1. tetragonal Y3Cu2Al in P4/mmm, no. 123, neutral point defect V(Al), 24-site supercell, all Δμ = 0 relative to the elemental phases: LDA (remark: doubtful: it includes the strain energy of another functional's geometry) defect formation energy 1.9 eV
2. gersdorffite (nickel arsenide sulfide) in P2_13, no. 198: r²SCAN density of states within about 0.4 eV of the Fermi energy 0.498 states/eV per atom
3. cubic RuNi7 in Fm-3m, no. 225, point defect Ir(Ru), on 1 of 4 sublattice sites: SevenNet-0 (machine-learned potential) substitutional energy -0.2 eV
4. Ta2Nb3Fe in Cm: PBEsol ΔHf 0.0 eV atom⁻¹